{"compound": "a regular Hf atom (as a self-trapping site) near the interface of HfO2/SiO2 on Si(110)", "system": "1.8 Å into the amorphous HfO2 from interface 3, the second interface of SiO2 with HfO2, at a site bonded to 5 O", "method": "hybrid DFT (HSE06)", "remark": "one site in one model; shallow levels aren't counted", "most stable charge state over the full Si bandgap [e]": 0.00}
{"compound": "interfacial O vacancy in the SiO₂/Si(001) model 3", "system": "0.4 Å from interface 1 in a-SiO₂, coordinated by 2 Si", "method": "HISS", "remark": "one site in one model; shallow levels aren't counted", "most stable charge state over the full Si bandgap [e]": 0.00}